First-principles data

When Li₆PN (P3̄m1) (2 + 2 superlattice) is calculated with AK13, the electron effective mass is 0.41 electron masses. When Cs₂K₂Mg₄SbAs₃ (I4mm) (+0.75% biaxial strain in the (001) plane) is calculated with DFT-HSE06, the lattice constant a is 6.656 Å, the lattice constant c is 16.95 Å, the density is 3.483 g/cm³, the mean distance to the nearest neighbour is 3.034 Å, the shortest distance from Sb to its first shell of neighbours is 2.896 Å and the longest distance from Sb to its first shell of neighbours is 2.896 Å. We ran DFT-PBEsol on the tin silicide SnSi₃ (R3m) and found that its volume is 23.3 Å³ per atom. When the tungsten molybdenum chromium carbide WMoCrC₃ (P6̄) is calculated with DFT-HSE06 (remark: without LO-TO splitting), the highest zone-center phonon is 704 cm⁻¹. We ran MS1 on In₂B₂AsSb₃ (P4̄m2) and found that its density of states within about 0.2 eV of the Fermi level is 0.066 states/eV per atom. When FrCs₃At₄ (Im3̄m) is calculated with DFT-r2SCAN, the volume is 53.3 Å³ per atom. When HfVS2Se2 (P2/m) is calculated with DFT (LDA), the magnetic moment is 0.18 μB per atom. When intermetallic Zr₃W₂ (I4/mmm) is calculated with AM05 (remark: doubtful: it includes the strain energy of another functional's geometry), the formation energy is 0.21 eV per atom. We ran DFT-HSE06 on Cu₆SnWSe₄S₄ (Imm2) and found that its computed band gap is 1.37 eV. When InGa₇Se₆S₂ (P3m1) (at 2 GPa) is calculated with rVV10 (remark: without LO-TO splitting), the highest zone-center phonon is 315 cm⁻¹. When Hf₂Si (dihafnium silicide) (I4/mcm) (+2.4% biaxial strain in the (001) plane, other dimensions held) is calculated with DFT-PBEsol (remark: without LO-TO splitting), the highest zone-center phonon is 339 cm⁻¹. When the barium gold phosphide Ba₂AuP (R3m) is calculated with DFT-PBEsol (remark: doubtful), the hole mass (harmonic mean over directions) is 1.931 m_e. When Mg₂Zn₂STe₃ (Pmm2) (+3% uniaxial strain along [100]) is calculated with r2SCAN+D4, the lowest optical phonon at the zone centre (negative if imaginary) is 49.92 cm⁻¹, the mean electronic relative permittivity is 5.997 and the long-wavelength refractive index (mean over directions) is 2.449. When BaNi (P63/mmc) (on the lattice of BaPt) is calculated with PBEsol+DMFT, the computed band gap is 0.00 eV. We ran LDA+U on the potassium lithium beryllium telluride KLiBeTe₂ (P3m1) and found that its elastic Debye temperature is 234.2 K. When intermetallic CuAgSn (P4/nmm) is calculated with DFT-PBEsol, the elastic constant C33 is 139.9 GPa, the elastic constant C44 is 5.76 GPa, the Drude plasma energy (mean over directions) is 7.570 eV, the Drude plasma energy (in the basal plane) is 7.874 eV, the Drude plasma energy (along c) is 6.921 eV and the resistivity times mean free path, ρλ (mean over directions) is 9.449 10⁻¹⁶ Ω m².